First-principles data

ZnCd4Te2Se3 (space group R3m) was studied in DFT (r2SCAN), where its density equals 5.58 g cm⁻³, its E_compound − E_competing phases equals 30 meV per atom and its cohesive energy equals 2.46 eV per atom.

Within DFT (r2SCAN), Sc3Se4 (space group I4/mmm) is found to have a density of 4.74 g cm⁻³, an E_compound − E_competing phases of 55 meV per atom, a cohesive energy of 5.08 eV per atom and a N(EF) of 0.30 per eV per atom.

In the lab, V2O5 (Pmmn) shows a density of 3.32 g/cm³ (293 K). Within r2SCAN+D4, vanadium pentoxide (V2O5) (space group I4/m) is found to have a density of 3.11 g cm⁻³ and an E_compound − E_competing phases of 52 meV per atom.

Within r2SCAN+rVV10, GeAs2Se4 (space group P4_2/m) is found to have a density of 4.37 g cm⁻³, an E_compound − E_competing phases of 16 meV per atom and a cohesive energy of 3.18 eV per atom.

Ba12HfO20 (space group I4/mmm) was studied in DFT (r2SCAN), where its density equals 5.94 g cm⁻³, its E_compound − E_competing phases equals 37 meV per atom and its cohesive energy equals 5.15 eV per atom.

Within DFT (r2SCAN), GaRuThH2 (space group P6_3/mmc) is found to have a density of 9.90 g cm⁻³, an E_compound − E_competing phases of -19 meV per atom, a cohesive energy of 4.53 eV per atom and a N(EF) of 0.43 per eV per atom.

Cu3AsTe4 (space group Pmn2_1) was studied in DFT (r2SCAN), where its density equals 6.09 g cm⁻³, its E_compound − E_competing phases equals 18 meV per atom, its cohesive energy equals 3.01 eV per atom and its N(EF) equals 0.41 per eV per atom.

Cd2P3Cl (space group C2/c) was studied in r2SCAN+rVV10, where its density equals 4.41 g cm⁻³, its E_compound − E_competing phases equals -8 meV per atom and its cohesive energy equals 2.93 eV per atom.

Within DFT (r2SCAN), Al2TaLi (space group P4/mmm) is found to have a density of 6.56 g cm⁻³, a cohesive energy of 4.37 eV per atom and a N(EF) of 0.27 per eV per atom.

Within DFT (r2SCAN), Ru2SrP2 (space group I4/mmm) is found to have a density of 6.35 g cm⁻³, an E_compound − E_competing phases of -221 meV per atom, a cohesive energy of 5.28 eV per atom and a N(EF) of 0.31 per eV per atom.

Within DFT (r2SCAN), BiPtBa (space group P2_13) is found to have a density of 9.25 g cm⁻³, a cohesive energy of 4.17 eV per atom and a N(EF) of 0.25 per eV per atom.

Mg2Yb6Sb2Te5 (space group R-3m) was studied in r2SCAN+rVV10, where its density equals 7.42 g cm⁻³, its E_compound − E_competing phases equals 10 meV per atom and its cohesive energy equals 3.84 eV per atom.

Within r2SCAN+rVV10, GaY5Te4 (space group R-3m) is found to have a density of 5.95 g cm⁻³, an E_compound − E_competing phases of 84 meV per atom, a cohesive energy of 4.86 eV per atom and a N(EF) of 0.57 per eV per atom.

Nb6Sc5MgO24 (space group P-1) was studied in DFT (r2SCAN), where its density equals 4.74 g cm⁻³, its E_compound − E_competing phases equals 30 meV per atom and its cohesive energy equals 6.80 eV per atom.

Measurements on Ta2O5 (orthorhombic) find a density of 8 g/cm³. Measurements on Ta2O5 (phase not stated) find a cohesive energy of 7.16 eV per atom (atomization enthalpy at 298 K, from measured heats, thermochemical cycle). Within DFT (r2SCAN), tantalum pentoxide (Ta2O5) (space group C2/m) is found to have a density of 8.04 g cm⁻³, an E_compound − E_competing phases of 41 meV per atom and a cohesive energy of 7.35 eV per atom.

Within DFT (r2SCAN), GaPt6La2 (space group C2/m) is found to have a density of 14.63 g cm⁻³, an E_compound − E_competing phases of 15 meV per atom, a cohesive energy of 6.01 eV per atom and a N(EF) of 0.39 per eV per atom.

Within DFT (r2SCAN), NiGaSn (space group Cmce) is found to have a density of 8.12 g cm⁻³, an E_compound − E_competing phases of 132 meV per atom, a cohesive energy of 3.74 eV per atom and a N(EF) of 0.31 per eV per atom.

Within DFT (r2SCAN), ordered Zr0.125Ti0.875O2 (space group C2/m) is found to have a density of 4.01 g cm⁻³, an E_compound − E_competing phases of 17 meV per atom and a cohesive energy of 6.86 eV per atom.

GdBi7MnGe7Te20 (space group Cm) was studied in r2SCAN+rVV10, where its density equals 7.00 g cm⁻³, its E_compound − E_competing phases equals 43 meV per atom and its cohesive energy equals 3.16 eV per atom.

Within DFT (r2SCAN), Al2Zn5Hg2Pd2Ni6 (space group Cmmm) is found to have a density of 9.87 g cm⁻³, an E_compound − E_competing phases of 44 meV per atom, a cohesive energy of 3.39 eV per atom and a N(EF) of 0.38 per eV per atom.

Experiment gives Zn (P63/mmc) a density of 7.133 g/cm³ (at STP). Experiment gives Zn (hcp, P63/mmc) a cohesive energy of 1.35 eV per atom (0 K). Within DFT (r2SCAN), fcc zinc is found to have a density of 7.59 g cm⁻³, a cohesive energy of 1.44 eV per atom and a N(EF) of 0.29 per eV per atom.

MgZnC2N4 (space group I2_12_12_1) was studied in r2SCAN+rVV10, where its density equals 2.68 g cm⁻³, its E_compound − E_competing phases equals 58 meV per atom and its cohesive energy equals 5.18 eV per atom.

MoSnO4F2 (space group P-1) was studied in r2SCAN+rVV10, where its density equals 5.05 g cm⁻³, its E_compound − E_competing phases equals 26 meV per atom and its cohesive energy equals 5.03 eV per atom.

Within r2SCAN+rVV10, Li2MgGa4Se8 (space group P-4) is found to have a density of 4.35 g cm⁻³ and a cohesive energy of 3.54 eV per atom.